formula & system & theory & remark & result \\
\hline
asymmetric 48.2° grain boundary (5 -7 1)/(-1 -1 1) (Σ15) in fluorite PtAl2 & - & LAK + Landauer transport & the same calculation in r2SCAN missed its lab check on pure metals' clean boundaries; a form of nearly equal energy has another resistance & specific resistance 1.03 fΩ m²; mean electron reflection probability (incident from the (5 -7 1) grain) 48.0 %; mean electron reflection probability (incident from the (-1 -1 1) grain) 49.1 %; Landauer conductance per area 0.4706 ×10¹⁵ S/m² \\
Σ19 (116)[1-10] symmetric tilt grain boundary in bcc W & - & r²SCAN + Landauer transport & this method missed its lab check; may not be converged & specific resistance 1.31 fΩ m²; mean electron reflection probability 53.4 %; Landauer conductance per area 0.4085 ×10¹⁵ S/m² \\
the bcc Mo(110) / CsCl-type NiAl(110) junction & listed from the bottom up, matched at 15:9 surface cells, strained by up to 1.3%, each crystal's close-packed rows turned from the last one's by 23° & r²SCAN + Landauer transport & this method missed its lab check on sharp joins of pure metals; an idealized interface & specific resistance 1.36 fΩ m²; mean electron reflection probability (incident from the lower Mo) 62.2 %; mean electron reflection probability (incident from the upper NiAl) 57.0 %; Landauer conductance per area 0.4385 ×10¹⁵ S/m² \\
the (30-35)[1-210] symmetric tilt grain boundary in hcp Ru & - & LAK + Landauer transport & the same calculation in r2SCAN missed its lab check & specific resistance 0.661 fΩ m²; mean electron reflection probability 53.2 %; Landauer conductance per area 0.8041 ×10¹⁵ S/m² \\
93° (1̄ 1̄ 0)/(1 4 3̄) asymmetric grain boundary in FeB-type TiSi & - & r²SCAN + Landauer transport & this method missed its lab check on pure metals' clean boundaries; a lower structure may exist & specific resistance 5.71 fΩ m²; mean electron reflection probability (incident from the (-1 -1 0) grain) 58.1 %; mean electron reflection probability (incident from the (1 4 -3) grain) 58.7 %; Landauer conductance per area 0.1023 ×10¹⁵ S/m² \\
bcc Nb Σ3[11̄0](552)/(112) ATGB & - & r²SCAN + Landauer transport & this method missed its lab check; may not be converged & specific resistance 0.522 fΩ m²; mean electron reflection probability (incident from the (552) grain) 49.2 %; mean electron reflection probability (incident from the (112) grain) 49.7 %; Landauer conductance per area 0.9473 ×10¹⁵ S/m² \\
the fcc Cu(111) / bcc Mo(110) junction & the lowest in energy of 3 small samples, listed from the bottom up, matched at 10:8 surface cells, strained by up to 0.9%, each crystal's close-packed rows turned from the last one's by 6°, with about 25% of the atoms exchanged at random between the two interfacial planes & PBEsol + Landauer transport & the same calculation in r2SCAN missed its lab check on sharp joins of pure metals; the mixing is imposed, and needn't be stable & specific resistance 1.01 fΩ m²; mean electron reflection probability (incident from the lower Cu) 52.0 %; mean electron reflection probability (incident from the upper Mo) 55.7 %; Landauer conductance per area 0.5326 ×10¹⁵ S/m² \\
hcp Ru(0001) / Nb-terminated A15 Nb3Al(001) junction & listed from the bottom up, matched at 17:4 surface cells, strained by up to 1.6%, each crystal's close-packed rows turned from the last one's by 7° & PBEsol + Landauer transport & the same calculation in r2SCAN missed its lab check on sharp joins of pure metals; an idealized interface; may not be converged & specific resistance 1.58 fΩ m²; mean electron reflection probability (incident from the lower Ru) 76.5 %; mean electron reflection probability (incident from the upper Nb3Al) 48.8 %; Landauer conductance per area 0.3953 ×10¹⁵ S/m² \\
L12 Al3Sc(111) / 7 atomic planes of Ta-terminated rock-salt TaN(111) / L12 Al3Sc(111) junction & listed from the bottom up, matched at 4:13:4 surface cells, strained by up to 2.1%, each crystal's close-packed rows turned from the last one's by 14° then 14°, the two leads twinned & PBEsol + Landauer transport & the same calculation in r2SCAN missed its lab check on sharp joins of pure metals; an idealized interface & specific resistance 3.73 fΩ m²; mean electron reflection probability 66.7 %; Landauer conductance per area 0.1788 ×10¹⁵ S/m² \\
the fcc Cu(111) / D022 Al3V(112) junction & listed from the bottom up, matched at 19:4 surface cells, strained by up to 2%, each crystal's close-packed rows turned from the last one's by 23° & r²SCAN + Landauer transport & this method missed its lab check on sharp joins of pure metals; an idealized interface; sensitive to the cell, as the crystal has few channels & specific resistance 17.9 fΩ m²; mean electron reflection probability (incident from the lower Cu) 96.3 %; mean electron reflection probability (incident from the upper Al3V) 51.1 %; Landauer conductance per area 0.04116 ×10¹⁵ S/m² \\
contact between Al-terminated and Al₂-terminated (110) faces of theta-phase CuAl₂ with 3.3 fluorine atoms per square nanometer in between & listed from the bottom up, close-packed rows parallel & r²SCAN + Landauer transport & this method missed its lab check on sharp joins of pure metals; an idealized interface & specific resistance 0.334 fΩ m²; mean electron reflection probability 23.0 %; Landauer conductance per area 0.6893 ×10¹⁵ S/m² \\
the CsCl-type NiAl(110) / Al-terminated θ-CuAl2(110) junction & listed from the bottom up, matched at 7:4 surface cells, strained by up to 2.6%, close-packed rows parallel & PBEsol + Landauer transport & the same calculation in r2SCAN missed its lab check on sharp joins of pure metals; an idealized interface; may not be converged; a lower structure may exist & specific resistance 0.926 fΩ m²; mean electron reflection probability (incident from the lower NiAl) 50.9 %; mean electron reflection probability (incident from the upper CuAl2) 42.9 %; Landauer conductance per area 0.5064 ×10¹⁵ S/m² \\
(224̄1) symmetric tilt grain boundary about the [11̄00] axis in hcp Ti & - & r²SCAN + Landauer transport & this method missed its lab check & specific resistance 1.29 fΩ m²; mean electron reflection probability 44.0 %; Landauer conductance per area 0.3414 ×10¹⁵ S/m² \\
Σ31 (651)[-111] symmetric tilt grain boundary in fcc Al & - & r²SCAN + Landauer transport & this method missed its lab check & specific resistance 0.326 fΩ m²; mean electron reflection probability 30.9 %; Landauer conductance per area 0.9481 ×10¹⁵ S/m² \\
Si-rich antiphase boundary on (1 1 1) with displacement vector 1/2[1 0 0] in fluorite CoSi2 & - & PBEsol + Landauer transport & the same calculation in r2SCAN missed its lab check on pure metals' clean boundaries & specific resistance 0.758 fΩ m²; mean electron reflection probability 38.7 %; Landauer conductance per area 0.5103 ×10¹⁵ S/m² \\
rock-salt ZrN(001) / bcc Mo(110) junction & listed from the bottom up, matched at 4:6 surface cells, strained by up to 1.5%, each crystal's close-packed rows turned from the last one's by 11° & r²SCAN + Landauer transport & this method missed its lab check on sharp joins of pure metals; an idealized interface & specific resistance 1.86 fΩ m²; mean electron reflection probability (incident from the lower ZrN) 65.7 %; mean electron reflection probability (incident from the upper Mo) 68.9 %; Landauer conductance per area 0.3624 ×10¹⁵ S/m² \\
Σ67 (776)[1-10] symmetric tilt grain boundary in bcc Mo & - & PBEsol + Landauer transport & the same calculation in r2SCAN missed its lab check & specific resistance 0.745 fΩ m²; mean electron reflection probability 48.3 %; Landauer conductance per area 0.6482 ×10¹⁵ S/m² \\
asymmetric 50.1° grain boundary (2 -3 0)/(-2 8 -7) (Σ39) in CsCl-type IrAl & - & LAK + Landauer transport & the same calculation in r2SCAN missed its lab check on pure metals' clean boundaries; may not be converged & specific resistance 10.6 fΩ m²; mean electron reflection probability (incident from the (2 -3 0) grain) 75.2 %; mean electron reflection probability (incident from the (-2 8 -7) grain) 74.9 %; Landauer conductance per area 0.07049 ×10¹⁵ S/m² \\
Σ5 (210)[001] symmetric tilt grain boundary in CsCl-type RhAl & - & LAK + Landauer transport & the same calculation in r2SCAN missed its lab check on pure metals' clean boundaries & specific resistance 3.84 fΩ m²; mean electron reflection probability 61.8 %; Landauer conductance per area 0.1611 ×10¹⁵ S/m² \\
Σ19 (532)[-111] symmetric tilt grain boundary in L12 Al3Sc & - & r²SCAN + Landauer transport & this method missed its lab check on pure metals' clean boundaries & specific resistance 2.43 fΩ m²; mean electron reflection probability 57.8 %; Landauer conductance per area 0.2381 ×10¹⁵ S/m² \\
the (22-41)[1-100] symmetric tilt grain boundary in hcp Re & - & LAK + Landauer transport & the same calculation in r2SCAN missed its lab check; a lower structure may exist & specific resistance 1.08 fΩ m²; mean electron reflection probability 52.7 %; Landauer conductance per area 0.4889 ×10¹⁵ S/m² \\
the CsCl-type RuAl(110) / 6 atomic planes of rock-salt TiN(001) / CsCl-type RuAl(110) junction & listed from the bottom up, matched at 7:10:7 surface cells, strained by up to 0.9%, each crystal's close-packed rows turned from the last one's by 9° then 9° & r²SCAN + Landauer transport & this method missed its lab check on sharp joins of pure metals; an idealized interface; it has moments that may be an artifact & specific resistance 4.55 fΩ m²; mean electron reflection probability 86.1 %; Landauer conductance per area 0.1894 ×10¹⁵ S/m² \\
Σ73 (1 1 12)[1-10] symmetric tilt grain boundary in bcc Ta & - & LAK + Landauer transport & the same calculation in r2SCAN missed its lab check & specific resistance 0.568 fΩ m²; mean electron reflection probability 49.0 %; Landauer conductance per area 0.8623 ×10¹⁵ S/m² \\
Σ43 (761)[-111] symmetric tilt grain boundary in fcc Ir & - & PBEsol + spin-orbit coupling + Landauer transport & the same calculation in r2SCAN missed its lab check & specific resistance 0.458 fΩ m²; mean electron reflection probability 46.8 %; Landauer conductance per area 1.022 ×10¹⁵ S/m² \\
the (31-42) twin boundary in hcp Os & - & PBEsol + Landauer transport & the same calculation in r2SCAN missed its lab check & specific resistance 1.35 fΩ m²; mean electron reflection probability 63.0 %; Landauer conductance per area 0.4656 ×10¹⁵ S/m² \\
face-centred cubic Cu(111) contact with a 7-atomic-layer hexagonal close-packed Ru(0001) interlayer & listed from the bottom up, matched at 13:12:13 surface cells, strained by up to 1.8%, each crystal's close-packed rows turned from the last one's by 16° then 16°, the two leads aligned & r²SCAN + Landauer transport & this method missed its lab check on sharp joins of pure metals; an idealized interface & specific resistance 1.84 fΩ m²; mean electron reflection probability 67.1 %; Landauer conductance per area 0.3655 ×10¹⁵ S/m² \\
the asymmetric 61.9° grain boundary (1 -5 5)/(-7 -1 1) (Σ17) in CsCl-type ScAl & - & PBEsol + Landauer transport & the same calculation in r2SCAN missed its lab check on pure metals' clean boundaries; a lower structure may exist; may depend on the cell's size; may not be converged & specific resistance 3.85 fΩ m²; mean electron reflection probability (incident from the (1 -5 5) grain) 59.8 %; mean electron reflection probability (incident from the (-7 -1 1) grain) 59.0 %; Landauer conductance per area 0.1545 ×10¹⁵ S/m² \\
the hcp Ru(0001) / 11 atomic planes of Ta-terminated WC-type TaN(0001) / hcp Ru(0001) junction & listed from the bottom up, matched at 16:13:16 surface cells, strained by up to 1.4%, each crystal's close-packed rows turned from the last one's by 14° then 14° & LAK + Landauer transport & the same calculation in r2SCAN missed its lab check on sharp joins of pure metals; an idealized interface; tunneling, so only an order of magnitude & specific resistance 65.7 fΩ m²; mean electron reflection probability 99.1 %; Landauer conductance per area 0.01509 ×10¹⁵ S/m² \\
Σ7 (321)[-111] symmetric tilt grain boundary in fluorite NiSi2 & - & LAK + Landauer transport & the same calculation in r2SCAN missed its lab check on pure metals' clean boundaries & specific resistance 4.43 fΩ m²; mean electron reflection probability 70.2 %; Landauer conductance per area 0.1586 ×10¹⁵ S/m² \\
asymmetric 61.9° grain boundary (1 -5 5)/(-7 -1 1) (Σ17) in fcc Rh & - & LAK + Landauer transport & the same calculation in r2SCAN missed its lab check & specific resistance 0.321 fΩ m²; mean electron reflection probability (incident from the (1 -5 5) grain) 42.5 %; mean electron reflection probability (incident from the (-7 -1 1) grain) 43.7 %; Landauer conductance per area 1.344 ×10¹⁵ S/m² \\
W-rich antiphase boundary on (0 0 1) with displacement vector 1/3[0 0 -1] in C11b WSi2 & - & PBEsol + spin-orbit coupling + Landauer transport & the same calculation in r2SCAN missed its lab check on pure metals' clean boundaries; sensitive to the cell, as the crystal has few channels & specific resistance 16.3 fΩ m²; mean electron reflection probability 70.6 %; Landauer conductance per area 0.04323 ×10¹⁵ S/m² \\
(112̄1) twin boundary of MoP with the WC structure & - & LAK + Landauer transport & the same calculation in r2SCAN missed its lab check on pure metals' clean boundaries & specific resistance 1.13 fΩ m²; mean electron reflection probability 41.7 %; Landauer conductance per area 0.3676 ×10¹⁵ S/m² \\